With HSE06, we obtain for SrIn2As2 (P63/mmc) a formation energy from the elements of -0.73 eV/atom.